First-principles data

formula; space group; case; method; remark; result
SrLa2S2F4; I4/mmm; (100) surface, 8.0 Å film; DFT-HSE06; -; "avg. NN distance rNN 2.488 Å; film thickness t from the outermost nuclear positions 7.925 Å; minimum atomic pair distance r_min 2.380 Å"
Y-Ir-Zn compound YIrZn; #63; (1 0 0) facet, 6.2 Å thick; DFT-r2SCAN; -; "avg. NN distance rNN 2.607 Å; film thickness t from the outermost nuclear positions 4.391 Å; minimum atomic pair distance r_min 2.543 Å"
Ag-Cu compound Ag5Cu4; #42; (0 1 0) facet, 17.6 Å thick; DFT-r2SCAN; -; "avg. NN distance rNN 2.596 Å; film thickness t from the outermost nuclear positions 15.86 Å; minimum atomic pair distance r_min 2.436 Å"
tantalum molybdenum chromium nitride (Ta2MoCrN4); #187; (11-20) facet, 4.2 Å thick; DFT-r2SCAN; -; "avg. NN distance rNN 2.037 Å; film thickness t from the outermost nuclear positions 2.785 Å; minimum atomic pair distance r_min 1.928 Å"
tantalum ruthenium germanide (TaRu3Ge2); #123; (1 0 1) facet, 11.4 Å thick; DFT-r2SCAN; -; "avg. NN distance rNN 2.540 Å; film thickness t from the outermost nuclear positions 10.68 Å; minimum atomic pair distance r_min 2.434 Å"
Nb5V; C2/m; (100) surface, 9.7 Å film; DFT-r2SCAN; -; "avg. NN distance rNN 2.708 Å; film thickness t from the outermost nuclear positions 7.787 Å; minimum atomic pair distance r_min 2.636 Å"
Ca2AlGeAs; P21/m; (010) surface, 8.5 Å film; DFT-HSE06; -; "avg. NN distance rNN 2.643 Å; film thickness t from the outermost nuclear positions 6.742 Å; minimum atomic pair distance r_min 2.380 Å"
magnesium cadmium zinc telluride (MgCdZn2Te4); #156; (11-20) facet, 8.8 Å thick; DFT-HSE06; -; "avg. NN distance rNN 2.670 Å; film thickness t from the outermost nuclear positions 7.486 Å; minimum atomic pair distance r_min 2.581 Å"
manganese telluride (MnTe4); #124; -; DFT-PBEsol; "not the ground state; doubtful"; "avg. NN distance rNN 2.797 Å; unit cell dimension c 6.812 Å"
Bi2SO6; #15; (0 0 1) facet, 15.6 Å thick; DFT-HSE06; -; "avg. NN distance rNN 1.775 Å; film thickness t from the outermost nuclear positions 14.40 Å; minimum atomic pair distance r_min 1.458 Å"
Y2Ga2Se; R-3m; (11-20) surface, 8.2 Å film; DFT-r2SCAN; -; "avg. NN distance rNN 2.705 Å; film thickness t from the outermost nuclear positions 6.588 Å; minimum atomic pair distance r_min 2.418 Å"
Sr-Mg-Pd compound SrMgPd; #62; (1 0 0) facet, 11.3 Å thick; DFT-r2SCAN; -; "avg. NN distance rNN 2.844 Å; film thickness t from the outermost nuclear positions 10.46 Å; minimum atomic pair distance r_min 2.545 Å"
Nb2W2Mo3; C2/m; (100) surface, 14.9 Å film; DFT-r2SCAN; -; "avg. NN distance rNN 2.700 Å; film thickness t from the outermost nuclear positions 13.96 Å; minimum atomic pair distance r_min 2.636 Å"
post-perovskite MgGeO3; #63; (1 1 0) facet, 8.1 Å thick; DFT-HSE06; -; "avg. NN distance rNN 1.839 Å; film thickness t from the outermost nuclear positions 7.432 Å; minimum atomic pair distance r_min 1.778 Å"
Ti6GaN; R-3; (11-20) surface, 11.5 Å film; DFT-r2SCAN; -; "avg. NN distance rNN 2.128 Å; film thickness t from the outermost nuclear positions 10.59 Å; minimum atomic pair distance r_min 1.947 Å"
hafnium nickel telluride (HfNi2Te3); #12; (0 0 1) facet, 21.3 Å thick; DFT-r2SCAN; -; "avg. NN distance rNN 2.530 Å; film thickness t from the outermost nuclear positions 19.67 Å; minimum atomic pair distance r_min 2.436 Å"
In4GaAs2Sb3; #119; (1 0 0) facet, 8.9 Å thick; DFT-r2SCAN; -; "avg. NN distance rNN 2.678 Å; film thickness t from the outermost nuclear positions 7.793 Å; minimum atomic pair distance r_min 2.443 Å"
LaMn6Sn4Ge2; P6/mmm; (10-11) surface, 12.2 Å film; DFT-PBEsol; -; "avg. NN distance rNN 2.620 Å; film thickness t from the outermost nuclear positions 10.95 Å; minimum atomic pair distance r_min 2.448 Å"
TiCoNiZn; F-43m; (110) surface, 4.1 Å film; DFT-r2SCAN; -; "avg. NN distance rNN 2.295 Å; film thickness t from the outermost nuclear positions 2.359 Å; minimum atomic pair distance r_min 2.198 Å"
Sc-Cu-Al compound Sc3CuAl2; #123; (1 0 1) facet, 9.2 Å thick; DFT-r2SCAN; -; "avg. NN distance rNN 2.733 Å; film thickness t from the outermost nuclear positions 8.200 Å; minimum atomic pair distance r_min 2.605 Å"
barium gold bismuth antimonide (BaAu2BiSb); #129; (1 0 0) facet, 4.9 Å thick; DFT-r2SCAN; -; "avg. NN distance rNN 2.834 Å; film thickness t from the outermost nuclear positions 3.029 Å; minimum atomic pair distance r_min 2.646 Å"
Fe-Pt-Pd-Ni compound Fe6PtPdNi2; #99; (1 1 0) facet, 7.5 Å thick; DFT-r2SCAN; -; "avg. NN distance rNN 2.456 Å; film thickness t from the outermost nuclear positions 6.047 Å; minimum atomic pair distance r_min 2.339 Å"
Ag2GeS3; #14; (0 1 0) facet, 9.7 Å thick; DFT-r2SCAN; -; "avg. NN distance rNN 2.284 Å; film thickness t from the outermost nuclear positions 8.082 Å; minimum atomic pair distance r_min 2.113 Å"
Ir-Zn compound Ir4Zn5; #139; (1 1 0) facet, 11.2 Å thick; DFT-r2SCAN; -; "avg. NN distance rNN 2.572 Å; film thickness t from the outermost nuclear positions 10.01 Å; minimum atomic pair distance r_min 2.488 Å"